Simulation summary

At the MACE-MPA-0 (machine-learned potential) level, ZnScInO$_{4}$ [R3m] shows a lowest optical phonon at the zone centre (negative if imaginary) of 77.66 cm⁻¹.
According to PET-OMAD-S (machine-learned potential), In4AlAs5 [R3m] has a lowest optical phonon at the zone centre (negative if imaginary) of 31.18 cm⁻¹.
At the MACE-MPA-0+D3(BJ) (machine-learned potential) level, SnHfSr$_{2}$O$_{6}$ [I4/m] shows a lowest optical phonon at the zone centre (negative if imaginary) of -74.26 cm⁻¹.
At the PET-OMAD-S+D3(BJ) (machine-learned potential) level, BiSbBr$_{6}$ [R3] shows a lowest optical phonon at the zone centre (negative if imaginary) of 41.37 cm⁻¹.
According to PET-OMat-S (machine-learned potential), NiCoGeSi [P4mm] has a lowest optical phonon at the zone centre (negative if imaginary) of 142.5 cm⁻¹.
According to PET-OMat-S (machine-learned potential), ordered CdS$_{0.2}$Se$_{0.8}$ [Imm2] has a lowest optical phonon at the zone centre (negative if imaginary) of 34.11 cm⁻¹.
At the PET-MAD-S 1.6 (machine-learned potential) level, Sn$_{2}$Si$_{3}$C$_{2}$Ge$_{3}$ [R3m] shows a lowest optical phonon at the zone centre (negative if imaginary) of 43.76 cm⁻¹.
According to PET-MAD-S 1.6+D3(BJ) (machine-learned potential), Pb3SnI8 [P2/m] has a lowest optical phonon at the zone centre (negative if imaginary) of 20.21 cm⁻¹.